Mg3Se2S (Imm2) by LDA -> CBM effective mass 0.20 mₑ
La2ScAlO6 (R-3), +0.5% uniaxial deformation along [1-100] by PBEsol (remark: doubtful) -> CBM effective mass 2.36 mₑ
CSi3O8 (C2/m) by vdW-DF-C09 -> CBM effective mass 0.64 mₑ
Ga5AlAs6 (Pmm2) by PBEsol -> CBM effective mass 0.04 mₑ
ScGa3O6 (R-3), same cell size and shape as ScIn3O6 by LDA -> CBM effective mass 0.27 mₑ
WMo3S6Se2 (Cm), at 1.5 GPa by r²SCAN+D3(BJ) (remark: doubtful) -> CBM effective mass 0.56 mₑ
magnesium titanium trioxide (MgTiO3) (C2/m) by rSCAN (remark: doubtful) -> CBM effective mass 5.38 mₑ
SrIn2TiO6 (R32), on the lattice of SrLa2TiO6 by LAK -> CBM effective mass 0.49 mₑ
BeHg3Zn2Se6 (Cm), same cell size and shape as BeHg3Zn2S6 by PBEsol (remark: doubtful: a control may not isolate what it is meant to, or may not be quite as described) -> CBM effective mass 0.07 mₑ
LuIn2AlO6 (R3) by r2SCAN -> CBM effective mass 0.31 mₑ
cotunnite-type calcium dihydride by WC (remark: doubtful: the result may have an error that comes from the set-up or the analysis) -> CBM effective mass 0.75 mₑ
In8Se7S (Pm) by LDA (remark: doubtful: the gap is so narrow that the bands may be inverted) -> CBM effective mass 0.06 mₑ